Hf1 N2 W1 [C2/m] by rev-vdW-DF2 → cell volume per atom 10.9 Å³/atom
ordered CsPbCl1.5I1.5 [P-4m2] by PBE → cell volume per atom 45.6 Å³/atom
ordered ZnS0.875Se0.125 [P3m1], -1.5% biaxial strain parallel to (0001) by Stillinger-Weber (force field) → cell volume per atom 19.9 Å³/atom
MoTaN2 [P4/mmm] by PET-OMAD-S (machine-learned potential) → cell volume per atom 10.2 Å³/atom